Crystal; Case; Theory; Interatomic distance r(Ga-As) for the bond to the departing group [Å]; Magnitude of the imaginary vibrational frequency [cm^-1]
the second transition state in the aqueous cleavage of the Ga-As bond of Ga(OH)2(H2O)-AsH2 (a cluster model of GaAs) by OH⁻; "2 further explicit waters, etchant at 1 mol/L, hydrolysis; at this point: H transfer"; B3LYP-D4/C-PCM; 3.939; 1192